DFT results

AgAuIn2O4 (space group P2/m, monoclinic); DFT-LDA (remark: doubtful: it includes the strain energy of another functional's geometry); energy of mixing from AgInO2 and AuInO2 in the R-3m structure: -9.103 meV/atom